## PbZrO3 [Amm2], -1.5% biaxial strain in the (100) plane
DFT-PBEsol results
remark: without LO-TO splitting
highest Γ-point phonon frequency: 590 cm^-1

## Co₉IrRh₂ [#189], biaxially strained by +2.25% in the (0001) plane
DFT-PBE results
strain perpendicular to the (0001) plane: -1.382 %